DFT results

Cu2Ni3O5 [C2/m] by r²SCAN => magnetization M 0.0 μ_B/atom
MgCr2O7 [P42/m] by PBE => magnetization M 0.0 μ_B/atom
LiCrSe2 [R-3m] by r²SCAN => magnetization M 0.0 μ_B/atom
ordered Zr0.9Ti0.1 [Amm2] by r²SCAN => magnetization M 0.0 μ_B/atom
ScC6 (scandium carbide) [R-3m] by r²SCAN => magnetization M 0.0 μ_B/atom
Cu3CrF12 (copper chromium fluoride) [R-3c] by r2SCAN+U => magnetization M 0.0 μ_B/atom
AlSBr [P3m1] by r2SCAN+rVV10 => magnetization M 0.0 μ_B/atom
CeGdRu6C2 [Fm-3m] by r²SCAN => magnetization M 0.7 μ_B/atom
Li3N [P6/mmm] by HSE06 => magnetization M 0.0 μ_B/atom
Ti3Ir2Si3 (titanium iridium silicide) [Cmcm] by r²SCAN => magnetization M 0.0 μ_B/atom
Sr3Al2As4 (strontium aluminum arsenide) [C2/c] by r2SCAN+rVV10 => magnetization M 0.0 μ_B/atom
Cs3CdCl5 (cesium cadmium chloride) [I4/mcm] by PBE => magnetization M 0.0 μ_B/atom